First-principles data

cubic Cs₂NaCrF₆(110) slab in Fm3̄m, film 6.1 angstroms in thickness | r2SCAN+rVV10 | ionization potential: 5.02 eV
orthorhombic magnesium orthogermanate (Mg₂GeO₄) in Pbam, (010) facet, film 9.0 angstroms in thickness | LDA | ionization potential: 6.56 eV
monoclinic YScO₄(010) slab in Cm, film 8.9 angstroms in thickness | r²SCAN | ionization potential: 4.37 eV
NpO2 in Fm-3m, (110) surface, 9.4 Å film | HISS | ionization potential: 4.70 eV
monoclinic SrGeN₂(001) slab in P2₁/c, film 13.1 angstroms in thickness | LDA | ionization potential: 3.54 eV
orthorhombic lithia (Li₂O) in Pnma, (010) facet, film 7.7 angstroms in thickness | HSE06 | ionization potential: 4.81 eV
orthorhombic ordered Hg₀.₅Zn₀.₅Se(100) slab in Pna2₁, film 3.6 angstroms in thickness | r²SCAN | ionization potential: 5.74 eV
Cu2CdGeSSe3 in Cm, (010) surface, 4.0 Å film | BEEF-vdW | ionization potential: 5.79 eV
monoclinic ordered Hf₀.₅Zr₀.₅O₂(010) slab in Pc, film 15.1 angstroms in thickness | r²SCAN | ionization potential: 7.38 eV
NaSO2Br in P21/m, (010) surface, 11.0 Å film | LDA | ionization potential: 6.47 eV
trigonal Ca₂MgS₃(112̄0) slab in P3̄m1, film 9.7 angstroms in thickness | r²SCAN | ionization potential: 4.66 eV
orthorhombic ordered Cd₀.₈Zn₀.₂S₀.₂Te₀.₈(100) slab in Imm2, film 8.9 angstroms in thickness | vdW-DF3-opt1 (remark: doubtful: the cells may differ in a second way, such as a distortion that only some of them made, so their differences needn't come from the stated change) | ionization potential: 5.35 eV